## silanol-terminated SiO2 (α-cristobalite, (101) face) with 4.9 single ≡Si–OH sites per nm², C atom (in C2H6InO3; bonded to 2 H, O and In) of the adsorbed product of the step O-InMe2* + O3 → O-InMe(CH2-OOOH)* (earlier: InMe3 binds at O-H and loses Me as CH4), 0.61 nm⁻² coverage
HSE06 ΔSCF on r²SCAN+rVV10 geometries results
remark: not checked against measurements; the product may have lower forms
C 1s binding energy shift with respect to C bound to 3 H and one In in gaseous trimethylindium: 1.48 eV

## Ca2Zn3Sn6 in Cmcm, r²SCAN geometry, c < a < b setting
LAK results
Fermi velocity averaged over the Fermi surface: 7.05 ×10⁵ m/s

## diamond cubic Si in Fd-3m, Au on Si's site next to interstitial H, charge -1, spin 1/2, about C1 symmetry, nucleus: Si with 3 Si at 2.31 to 2.36 Å, 1 Au at 2.43 Å and 1 H at 2.55 Å, 3.91 Å from the atom with the most spin
PBEsol on HSE06 geometries results
net spin within the atom's Voronoi cell: 0.124 electrons

## decomposition of adsorbed MoO2(C2H4)Br to adsorbed MoO2Br and adsorbed C2H4 on the Mo(110) surface
optB88-vdW//rev-vdW-DF2 results
remark: the same calculation in rev-vdW-DF2 missed its lab check
activation energy (E_a) relative to the adsorbed reactant state: 0.42 eV

## the gas-phase dissociative electron attachment e⁻ + MoCpH2 → MoH2⁻ + Cp
CCSD(T)//ωB97X-D3(BJ) results
remark: not checked against measurements
thermochemical threshold at 0 K: 2.52 eV

## clean W(110) surface, tetrakis(dimethylamido)molybdenum adsorbed on a full inhibitor layer of acetylacetone (enol) (bound by Hacac → C5H7O2* + ½ H2; 2.7 per nm²), less one molecule per cell,, at a gas pressure of 10 Pa, in a 1.48 nm² simulation cell
transition-state theory on rev-vdW-DF2//r²SCAN+rVV10 results
remark: not checked against measurements; it binds more strongly between the inhibitors; its electronic state is in doubt; rates may be too high at low temperature; with estimated vibrations
base-10 logarithm of the equilibrium fractional coverage of the intact adsorbate at 250 °C, without reactions: -5.9

## Si2N2O in Cmc21, Al on Si's site next to a vacancy of O, charge +1
DFT (r2SCAN) results
remark: the vacancy's electrons may be shared out unevenly
N Bader charge averaged over 3 atoms located 2.1 Å from the center of the defect: -2.32 e
Bader charge on a single Si atom at 3.0 Å from the defect centre: 3.13 e
Bader charge on a single Si atom at 3.1 Å from the defect centre: 2.94 e
Si Bader charge averaged over 2 atoms located 3.2 Å from the center of the defect: 3.13 e
Bader charge on a single N atom at 3.2 Å from the defect centre: -2.31 e
Si Bader charge averaged over 2 atoms located 3.3 Å from the center of the defect: 3.13 e

## amorphous mixed oxide of indium, gallium and zinc in the atomic proportions 2:1:3, O atom (neighbours Ga at 1.83 Å (which has 4 O), Zn at 1.95 Å (4 O), In at 2.10 Å (6 O); H at 2.20 Å; 2.2 Å from the defect) at interstitial H (charge 0; as H on metal; nearest metals Zn at 1.8 Å, Zn at 1.9 Å, Zn at 2.6 Å, Ga at 2.6 Å and Zn at 3.0 Å)
DFT (r2SCAN) results
remark: a learned potential made the glass; the structure isn't a minimum in HSE06; this form is never the stable one in HSE06
s-projected atomic spin population (PAW sphere): 0.003 electrons
n_p↑ − n_p↓ within the atomic PAW sphere: 0.090 electrons

## the reaction RuH(PF3)3* → Ru(PF3)3* + H* on Ru/Si-terminated CsCl-type RuSi(110)
rev-vdW-DF2 results
transition-state Ru–H bond length for the bond being broken: 4.34 angstrom
absolute value of the transition-state imaginary frequency, frozen slab: 926 cm^-1
net Bader charge of the adsorbate at the transition state: -0.77 e
zero-point energy correction to the forward activation energy: -0.12 eV

## amorphous mixed oxide of indium, gallium and zinc in the atomic proportions 2:1:2, O atom (bonded to 1 In and 3 Zn at 1.87 to 2.17 Å), quenched sample no. 2, free of defects
r²SCAN with semicore states results
remark: such values missed their lab check; a learned potential made the glass
oxygen-17 quadrupolar coupling C_Q: 1.76 MHz

## amorphous In-Ga-Zn oxide (In:Ga:Zn = 4:2:3), O atom (bonded to 2 In and 2 Zn; 3.04 Å from the defect) at an O vacancy holding one H (charge +1; as H on metal; the missing O was bonded to 3 In and 1 Zn; nearest metals In at 2.1 Å, In at 2.3 Å, Zn at 2.4 Å, In at 2.7 Å and Zn at 3.1 Å)
DFT (r2SCAN) results
remark: not checked against measurements; a learned potential made the glass; without the cell's charged background, about 0.2 eV higher per unit of positive charge; with the core hole its sign may differ
initial-state O 1s core-level shift (CLS) from the mean O binding energy in the defect-free film: -0.35 eV
initial-state oxygen 1s core-electron binding energy minus that of the same atom without the defect: 0.18 eV

## chlorine-modified amorphous HfO2 (bare starting surface, 5.0 substitutions/nm², each replacing one O with 2 Cl), surface unit cell of 1.20 nm²
r²SCAN+rVV10 results
remark: a rebuilt layer, which a real surface needn't reach; from a provisional projection; one patch of a glass that a learned potential made
average Cl–Hf ICOHP of added Cl bonded to 2 Hf: -3.27 eV
⟨ICOBI⟩(Cl–Hf), added Cl, CN_Hf = 2: 0.48

## WC in P-6m2, randomly placed H atoms on C sites, 2.9 per 100 lattice sites, or 6% of the C sites, atoms at rest, averaged over directions
LDA + Kubo-Greenwood on PBEsol geometries results
remark: not checked against measurements; the extrapolation to zero broadening is over 20% unsure
residual resistivity ρ_0: 67.8 μΩ·cm
specific residual resistivity of the defects ρ_0/c: 23 μΩ cm per % of sites

## Ru(0001) + (2×2)-O_hcp at θ = 1/4, tricarbonyl(2,3-dimethylbutadiene)ruthenium adsorbed, 1.01 nm² surface unit cell
transition-state theory on rev-vdW-DF2//r²SCAN+rVV10 results
remark: not checked against measurements
Arrhenius desorption activation energy of the intact molecule at 250 °C: 3.06 eV
log10(k_des/s⁻¹) for molecular desorption at 150 °C: -14.7
log10(k_des/s⁻¹) for molecular desorption at 250 °C: -7.7
log10(k_des/s⁻¹) for molecular desorption at 350 °C: -3.0
log10(k_des/s⁻¹) for molecular desorption at 450 °C: 0.4

## amorphous Si3N4 with 4.3 NH2 and 4.3 NH per 100 Å² of surface, dicarbonyl(cyclopentadienyl)(ethyl)ruthenium adsorbed, at a gas pressure of 10 Pa, in a 1.16 nm² simulation cell
transition-state theory on HSE06-D3(BJ)//r²SCAN+rVV10 results
remark: not checked against measurements; one patch of a glass that a learned potential made; the slab has a lower form
base-10 logarithm of the equilibrium fractional coverage of the intact adsorbate at 250 °C, without reactions: -5.9

## a-Al2O3/SnO(001) heterostructure, Sn atom (bonded to 4 O at 2.07 to 2.15 Å and 1 Al at 2.66 Å; 2.0 Å into the SnO from the interface) in a stack
PBEsol ΔSCF on HSE06+D3(BJ) geometries results
remark: atoms' shifts narrowly missed their lab check; one small model of the interface
E_B − ⟨E_B⟩ for Sn 3d (average taken inside the SnO): 0.58 eV
tin 3d binding energy shift excluding final-state effects, measured from the average line inside the SnO: 0.45 eV
Sn 3d final-state shift vs. the mean BE inside the SnO layer: 0.13 eV

## the reaction HCl* → Cl* + H* on Ni/Si-terminated NiSi(111) precovered with 3.5 Cl per nm², 1.16 nm² cell
rev-vdW-DF2 results
remark: this method missed its lab check on clean surfaces' barriers
activation energy (E_a) relative to the adsorbed reactant state: 0.33 eV
energy of the activated complex relative to the reactant in the gas phase: 0.06 eV
change in transition-state energy from the clean surface, with both energies relative to the gas: 0.28 eV

## Hf0.5Zr0.5O2 in the polar orthorhombic phase (space group Pca2_1, No. 29) with uncompensated V_O on 1.56% of O sites, (111) growth plane, 0% biaxial strain, disorder represented by a single quasi-random Hf16Zr16O63 supercell
DFT (LDA) results
remark: not checked against measurements
mean static relative permittivity at constant strain: 22.8
static dielectric constant normal to the film at fixed strain: 23.0
average high-frequency dielectric constant ε_∞: 5.56
clamped static relative permittivity along a (long axis): 20.3
static dielectric constant along b at fixed strain: 25.0
static dielectric tensor component ε_33 at fixed strain, with 3 along the polar axis c: 23.1

## gas-phase DEA reaction CrO2Cl(NH2) + e⁻ → CrOCl(NH2) + O⁻
PBE0-D3(BJ)//ωB97X-D3(BJ) results
remark: not checked against measurements; the double hybrid and the other functionals disagree
thermochemical threshold at 0 K: 2.71 eV

## Co (cobalt metal) in Fm-3m, freestanding 1.2-nm-thick (111)-oriented thin film, 6 monolayers
r²SCAN on rescaled PBEsol geometries results
Fermi-level DOS per atom: 0.661 states/(eV atom)

## a shorted capacitor of wurtzite GaN (0001) between Nb-ended NbN(111) electrodes, 8 cation planes thick, rock-salt NbN strained to fit the film, single domain
r²SCAN+rVV10 results
remark: not checked against measurements
average out-of-plane polar displacement of cations relative to anions in the bulk: 0.64 angstrom

## a free-standing (001) film of 6 cation layers cut from polar orthorhombic (Pca21) ZrO2, polar axis c, with 1 HF taken up on each face per 27 Å² cell, faces named by its polarization as cut
one-shot HSE06 on r²SCAN+rVV10 orbitals and geometries results
remark: not checked against measurements
ΔE_bulk of the parent phase relative to the m-phase (P21/c): 62.4 meV per cation

## a free-standing (10-10) film of 7 cation layers cut from α (corundum, R-3c) Ga2O3, indexed on a 5.0 × 5.0 × 13.4 Å cell, bare
r²SCAN+rVV10 results
remark: not checked against measurements
mean surface M–(μ_2-O) bond distance: 1.82 angstrom
mean net Bader charge of surface O coordinated to 2 metal atoms: -1.22 e
mean surface M–(μ_3-O) bond distance: 1.95 angstrom
mean net Bader charge of surface O coordinated to 3 metal atoms: -1.24 e
mean surface M–(μ_4-O) bond distance: 2.02 angstrom
mean net Bader charge of surface O coordinated to 4 metal atoms: -1.31 e

## reaction 3 [AlCl3]2(g) + 1/2 [ScI3]2(g) + 6 H2(g) → Al3Sc(s) + 3 AlCl2I(g) + 12 HCl(g)
rev-vdW-DF2 results
remark: this method missed its lab check, putting depositions too far uphill
ΔE_rxn (electronic): 16.15 eV
free energy change of the reaction at 200 °C, 1 bar of each gas: 11.93 eV
free energy change of the reaction at 300 °C, 1 bar of each gas: 11.08 eV
free energy change of the reaction at 400 °C, 1 bar of each gas: 10.25 eV

## the reaction NH2* + O* → NH* + OH* on Pt(111)
r²SCAN+rVV10//rev-vdW-DF2 results
remark: not checked against measurements
reaction energy E_rxn, non-interacting separate adsorbates: -0.08 eV

## gas-phase dissociative electron attachment e⁻ + MoCl5(NMe3) → MoCl4(NMe3)⁻ + Cl
B2GP-PLYP-D3(BJ)//ωB97X-D3(BJ) results
remark: not checked against measurements
thermochemical threshold at 0 K: -0.65 eV

## otherwise H-saturated Ge(110), reaction Cl* + H* → HCl(g) (recombinative desorption) at two bonded surface atoms (Ge-Cl and Sn-H), surface cell area 1.36 nm²
transition-state theory on RPBE//r²SCAN+rVV10 results
remark: r2SCAN+rVV10 missed its lab check on barriers
log10 k (k in s⁻¹) at 300 °C: 0.2
log10 k (k in s⁻¹) at 400 °C: 2.2
log10 k (k in s⁻¹) at 500 °C: 3.6

## dissociative ionization of gaseous TeS by electron impact to give Te + S⁺ + 2 e⁻
CCSD(T)//ωB97X-D3(BJ) results
remark: not checked against measurements
thermochemical threshold at 0 K: 13.38 eV

## 3R-moly disulfide, Sb substitutional on Mo (SbMo)
r²SCAN+rVV10 with HSE06 band edges results
remark: this method missed its lab check
(0/1-) thermodynamic transition level above the valence band edge: 0.31 eV
(0/1-) thermodynamic transition level below the conduction band edge: 1.12 eV

## gas-phase dissociation InH2(OiPr)⁺ → InH(OiPr) + H⁺
ωB97M-V//ωB97X-D3(BJ) results
remark: not checked against measurements
D(0 K): 7.87 eV

## organosilicate glass (SiCOH) with one methyl group to each Si (modelled as Si22C22O33H66), reaction Si-O + H2O → Si-OH + H-O of one molecule with one Si-O bond, at one 1.63 Å bond picked as typical, with the attacked Si bonded to 3 O and 1 C, and the leaving O to 2 Si at an angle of 130° to the bond
r²SCAN+rVV10 results
remark: this method missed its lab check on reaction energies; the glass is a bond-switching model
reaction energy relative to the gas-phase molecule and the pristine glass (negative = exothermic): -0.01 eV

## stack of α-In2Se3-type Ga2Se3 (fourfold side up), α-In2Se3-type Ga2Se3 (fourfold side down) and α-In2Se3-type Ga2Se3 (fourfold side down) (bottom to top) in AcBbA BaAcB AbBcA stacking, site order: bottom to top, uppercase = anion
rev-vdW-DF2 results
remark: not checked against measurements; rough, as the gap is nearly or fully closed
perpendicular separation of neighbouring atomic planes across the gap between layers 1 and 2 from the bottom: 3.253 angstrom
perpendicular separation of neighbouring atomic planes across the gap between layers 2 and 3 from the bottom: 3.161 angstrom